an isolated pair of neutral H and Ar atoms, lowest electronic state found; scalar-relativistic r2SCAN; E(HOMO) at a distance of 2 Å -6.61 eV; E(HOMO) at a distance of 2.2 Å -7.15 eV; E(HOMO) at a distance of 2.4 Å -7.51 eV; E(HOMO) at a distance of 2.6 Å -7.74 eV
host-network oxygen near the interface of a-InGaZnO$_{4}$ covered by a-SiO$_{2}$, 0.3 Å into the amorphous SiO2 from interface 1, total charge +1, reaction: O-H → H on another O, sought towards the channel's middle; HSE06 (remark: one path at one site in one model; not checked against measurements); forward energy barrier 0.47 eV; reverse energy barrier 0.95 eV; ΔE$_{rxn}$ -0.48 eV
Mo (molybdenum) (space group Im-3m), Mo self-interstitial, Mo-Mo dumbbell on the Mo site, approximately along ⟨22-1⟩; RPBE + dilute-defect thermodynamics with r2SCAN vibrations (remark: not checked against measurements); log10 of the equilibrium defect site fraction at 400 °C (per lattice site) -48.3
m-hafnium oxide, Sr replacing Hf, net spin moment: 1 μB for charge +1, 0 μB for charge 0, metastable defect configuration for charge 0; HSE06; ε(+/0) − E$_{v}$ 0.66 eV; E$_{c}$ − ε(+/0) 5.06 eV
slab model of the orthorhombic Pca21 Hf$_{0.5}$Zr$_{0.5}$O$_{2}$ (110) surface (free-standing, 8 cation layers), polar axis: c, ordering: alternate Hf and Zr planes, adsorbate loading per face: 1 HF per 37 Å²; PBEsol on r2SCAN+rVV10 geometries (remark: not checked against measurements; sensitive to the arrangement of H); vacuum-level difference ΔE$_{vac}$ between the two sides (absolute value) 0.00 eV
α-cristobalite SiO$_{2}$(101) surface with a single-silanol density of 4.9 nm⁻², reaction Zr-O-H* + HfCl4 → Zr-O-HfCl3* + HCl (next cycle's ligand exchange; following O-H* + ZrCl4 → O-ZrCl3* + HCl and then O-ZrCl3* + H2O → O-ZrCl2(OH)* + HCl and then O-ZrCl2(OH)* + H2O → O-ZrCl(OH)2* + HCl and then O-ZrCl(OH)2* + H2O → O-Zr(OH)3* + HCl; the grafted Zr is bonded to one O and one OH of the surface), 1.63 nm² simulation cell; r2SCAN+rVV10; transition-state interatomic distance of the H–Cl bond made in the reaction 1.33 Å; transition-state interatomic distance of the Hf–O bond made in the reaction 2.13 Å; R(O-H) in the transition-state geometry, bond broken 1.79 Å; R(Hf-Cl) in the transition-state geometry, bond broken 2.75 Å; lower bound on the magnitude of the imaginary frequency at the transition state 136 1/cm
clean (001)-oriented Si$_{0.5}$Ge$_{0.5}$ surface with a 2×1 surface unit cell, reaction SiH3CH3(g) → SiH2CH3* + H* (dissociative adsorption) at the two atoms of one dimer (bare Si and bare Si), 2.46 nm² simulation cell; rev-vdW-DF2//r2SCAN+rVV10 (remark: r2SCAN+rVV10 missed its lab check on barriers; one random arrangement of the alloy); surface reaction barrier from the adsorbed reactant, E$_{act}$ 0.33 eV; E$_{TS}$ relative to separated reactants -0.09 eV; barrier for the reverse reaction 1.89 eV; overall reaction barrier, maximum energy rise from any state to a subsequent state 0.33 eV
Ta (space group Im-3m), free-standing 1.4 nm thick (110) film, 6 atomic layers; PBEsol on rescaled r2SCAN geometries (remark: not checked against measurements); formation energy per atom relative to the parent bulk crystal at 0 K 0.410 eV atom⁻¹; excess energy per unit nominal surface area at 0 K 2.59 J/m2
gas-phase dissociative electron attachment e⁻ + ZnMePh → ZnPh⁻ + CH3; r2SCAN-D4//ωB97X-D3(BJ) (remark: not checked against measurements); thermochemical reaction threshold ΔE(0 K) 1.86 eV
low-density amorphous structure of InGaZnO$_{4}$ at 5.53 grams per cubic centimetre, O atom (bonded to 2 In and 1 Zn; 3.04 Å from the defect) (the lower in shift of 2 such) at an O vacancy holding one H (charge +1; as H on metal; the missing O was bonded to 3 In and 1 Zn; nearest metals In at 1.8 Å, In at 2.5 Å, In at 2.8 Å, In at 2.9 Å and Zn at 3.0 Å); r²SCAN (remark: not checked against measurements; a learned potential made the glass; without the cell's charged background, about 0.2 eV higher per unit of positive charge; with the core hole its sign may differ); initial-state contribution to the O 1s binding energy shift from the average over O atoms in the defect-free film -0.22 eV; initial-state ΔBE(O 1s) vs. the same atom without the defect 0.25 eV
wurtzite AlN (space group P63mc), Ir on Al's site, charge +2, atom: Al with 4 N at 1.86 to 1.95 Å, 3.0 Å from the defect; HSE06 ΔSCF on r2SCAN geometries (remark: such values missed their lab check, which had only other elements); E$_{B}$(Al 2p) − E$_{B}$(Al 2p, perfect crystal) 1.07 eV
gas-phase dissociative ionization e⁻ + SnMeBr → SnBr + CH3⁺ + 2 e⁻; r2SCAN-D4//ωB97X-D3(BJ) (remark: not checked against measurements); thermochemical reaction threshold ΔE(0 K) 12.29 eV
the gas-phase dissociative electron attachment e⁻ + SbH2I → SbHI⁻ + H; B2GP-PLYP-D3(BJ)//ωB97X-D3(BJ) (remark: not checked against measurements); thermochemical reaction threshold ΔE(0 K) 0.85 eV
gas-phase reaction ZrCp2Cl2 + HF → ZrCpFCl2 + CpH; CCSD(T)//PBE0-D3(BJ) (remark: not checked against measurements); ΔrH(298 K) -5.4 kJ mol⁻¹
Sc_Al–O_N pair at the 180° (21-30) domain wall in wurtzite AlN, IDB* model, kink interval 2½ cells, step mechanism: kink motion, charge: +1, sites: (0.333, 0.667, 0) and (0.667, 0.333, 0) in nonpolar parent cell coordinates, wall area per defect: 82 Å²; r2SCAN+rVV10; d$_{min}$(Sc) at the lowest-energy domain-wall site 2.01 Å; net atomic charge of Sc from Bader analysis, most stable site at the DW 1.91 e; d$_{min}$(O) at the lowest-energy domain-wall site 1.87 Å; net atomic charge of O from Bader analysis, most stable site at the DW -1.71 e; min. Sc bond length (preferred domain) 2.01 Å; Bader charge on Sc in the energetically favored domain 1.90 e
the aqueous reaction H2O + Hf(NH2)3(NHHf(NH2)3) → Hf(NH2)4 + Hf(OH)(NH2)3, undissociated molecules at 1 mol/L in pure water, no explicit solvent; LC-ωPBE-D3(BJ)/SMD//B3LYP-D4 (remark: checked against only a few measurements); Gibbs free energy of reaction at 25 °C -58.3 kJ mol⁻¹
Ca$_{2}$Os$_{3}$B$_{5}$ (calcium osmium boride) (space group C2), r2SCAN-relaxed structure, b < c < a; r2SCAN + SOC + Boltzmann transport with a constant relaxation time (remark: the same calculation in r2SCAN missed its lab check on Hall coefficients for a constant mean free path; the mean Hall coefficient's sign depends on the scattering that is assumed); direction-averaged ordinary low-field Hall coefficient R$_{H}$ at 295 K (negative for electrons) 0.943 ×10⁻¹⁰ m³/C
gas-phase reaction Al(CH3)ClI → AlI + CH3Cl; ωB97M(2)//PBE0-D3(BJ) (remark: the same calculation in ωB97M-V missed its lab check on main-group barriers; the program warned about an electronic state); enthalpy of activation at 298 K for a single step 430.1 kJ mol⁻¹
ZrO$_{2}$ in the antipolar orthorhombic phase, space group Pbca (No. 61), unstrained; HSE06 on r2SCAN+rVV10 geometries; calculated E$_{gap}$ 5.49 eV
amorphous multicomponent oxide with In, Ga and Zn cations in a mole ratio of 4:1:1, In atom (bonded to 5 O and 1 H; to 6 O without the defect; 2.10 Å from the defect) at an O vacancy holding one H (charge +1; as H on metal; the missing O was bonded to 3 In and 1 Zn; nearest metals Zn at 1.9 Å, In at 2.1 Å, In at 2.2 Å, In at 2.4 Å and In at 3.6 Å); LAK on r2SCAN geometries (remark: such values missed their lab check, which had only other elements; a learned potential made the glass; the sign means little, as η is near 1); nuclear quadrupole interaction constant C_Q(¹¹⁵In) 139 MHz
stack of MoS2, MoS2 and WS2 (bottom to top) in AbA BcB CbC stacking, stacking written from the bottom layer up, anion sites capitalized, lattice mismatch fully accommodated by strain; r2SCAN+rVV10 (remark: not checked against measurements); fraction of the CBM state localized on layer 2 from the bottom 0.00 %; fraction of the CBM state localized on layer 3 from the bottom 0.00 %
gas-phase dissociative ionization e⁻ + Hf(NMe2)(OEt) → Hf(OEt) + NMe2⁺ + 2 e⁻; PBE0-D3(BJ)//ωB97X-D3(BJ) (remark: not checked against measurements; a ground state's spin is unsure; the ion is taken intact, though it has a lower isomer); thermochemical reaction threshold ΔE(0 K) 12.45 eV
amorphous TiO2 with 4.1 OH per nm², reaction [C6H5N]H* + Ru(EtCp)2 → [C6H5N]Ru(EtCp)* + EtCpH (Ru(EtCp)2 = bis(ethylcyclopentadienyl)ruthenium) at a full inhibitor layer of aniline (bound by aniline + OH* → C6H6N* + H2O; 2.7 per nm²), less one molecule per cell,, 1.46 nm² cell; r2SCAN+rVV10 (remark: not checked against measurements; an unconfirmed saddle; one patch of a glass that a learned potential made); E$_{TS}$ relative to the separated reactants 1.33 eV; E$_{TS}$ − E$_{IS}$, with the adsorbed state as initial state (IS) 2.46 eV
a shorted capacitor of tetragonal (P4mm) BaTiO3 (001) between VN(001) electrodes, 17 cation planes thick, ending in TiO2, rock-salt VN strained to fit the film, abrupt single-domain model, planes counted from the interface that the polarization points away from; r2SCAN+rVV10 (remark: not checked against measurements); layer-projected DOS at the Fermi energy, cation layer 13 0.27 per eV per cation; layer-projected DOS at the Fermi energy, cation layer 14 0.0036 per eV per cation; layer-projected DOS at the Fermi energy, cation layer 15 0.28 per eV per cation; layer-projected DOS at the Fermi energy, cation layer 16 0.0033 per eV per cation; layer-projected DOS at the Fermi energy, cation layer 17 0.22 per eV per cation
near-interface Si dangling-bond defect backed by one Si and two O in SiO$_{2}$ on Si(001) (model 2), 0.9 Å into the amorphous SiO2 from interface 1, total charge 0, reaction: Si• + H2 → Si-H + H; r²SCAN (remark: one path at one site in one model; the end is hardly a minimum; the same calculation in HSE06 missed its lab check); reverse energy barrier 0.00 eV; ΔE$_{rxn}$ 0.88 eV
antipolar Pbca phase of ZrO$_{2}$ with 9.38% Ti substitution on the cation sublattice, zero external stress, random alloy modelled by one Zr$_{29}$Ti$_{3}$O$_{64}$ SQS; LDA (remark: not checked against measurements); energy relative to the polar o-phase (Pca2_1) -9.8 meV per formula unit
polar orthorhombic Pca2₁ ZrO$_{2}$ with Y on an Zr site paired with a vacant O site at the 180° domain wall on (010), Pbca-type DW (tetragonal-mode reversal, no polar-layer shift), charge state +1, complex at (0, 0, 0) and (-0.25, -0.25, -0.25) of the nonpolar parent, 3-coordinate O site, 54 Å² of DW per complex; PBEsol on r2SCAN+rVV10 geometries (remark: not checked against measurements; uncorrected for its images' field, which can attract the wall); defect–wall interaction energy, with attraction counted as positive -0.011 eV; abs(ΔE) between the two domains 0.617 eV
isolated MgO(100) slab of 8 cation planes built from the B1 (Fm-3m) phase, 2×2 surface unit cell, area 35 Å², HF adsorbed on both sides, 4 on each; r2SCAN+rVV10 (remark: not checked against measurements; it may have no barrier to the lower form; sensitive to the arrangement of H; only metastable); d_1,2 (cation layers numbered from the higher-E$_{vac}$ surface) 2.264 Å; d_2,3 (cation layers numbered from the higher-E$_{vac}$ surface) 2.072 Å; d_3,4 (cation layers numbered from the higher-E$_{vac}$ surface) 2.100 Å; d_4,5 (cation layers numbered from the higher-E$_{vac}$ surface) 2.095 Å; d_5,6 (cation layers numbered from the higher-E$_{vac}$ surface) 2.096 Å; d_6,7 (cation layers numbered from the higher-E$_{vac}$ surface) 2.092 Å
Si0.5Ge0.5(100)-(2×1), with one H on each dimer atom versus amorphous SiO2 with 4.1 OH per nm², initial uptake of tricarbonyl(trimethylenemethane)ruthenium with no inhibitor, precursor at 10 Pa; transition-state theory on r2SCAN+rVV10 (no better than guessing on published processes) (remark: this method missed its lab check on sticking probabilities; first steps on ideal surfaces, not a film's selectivity; one patch of a glass that a learned potential made; the reference surface relaxed to a lower form; the slab has a lower form; this approach missed its lab check on selectivity; uptake on H-terminated SiGe is rough); log10 of the uptake rate on H-terminated SiGe over that on SiO2 (150 °C) -10.0
the 180° domain wall on (21-30) in wurtzite GaN, an IDB* with a kink every 2½ cells, whose step moves those kinks, at +4% biaxial strain across the polar axis; PBEsol (remark: not checked against measurements); domain-wall energy 281 mJ/m²; barrier to domain-wall propagation by one step, whole wall moving together 150.4 mJ/m²; change in polarization across the domain wall 240.2 μC cm⁻²
Cl at the Σ11 (113)[1-10] symmetric tilt grain boundary in fcc Ir, substituting for Ir, 1.17 solute atoms per nm²; LAK + Landauer transport (remark: the same calculation in r2SCAN missed its lab check on pure metals' clean boundaries; may not be converged); ΔRA relative to the clean boundary 0.067 fΩ m²; resistance-area product 0.365 fΩ m²; average reflection probability R 42.2 %; specific Landauer conductance (per unit area) 1.157 ×10¹⁵ S/m²
Ti(NH$_{2}$)Br$_{4}$ on the N/Ti-terminated (100) surface of TiN; RPBE//rev-vdW-DF2 (remark: the same calculation in rev-vdW-DF2 missed its lab check); formation energy relative to Ti(s), HBr(g), NH$_{3}$(g) and H$_{2}$(g) -6.68 eV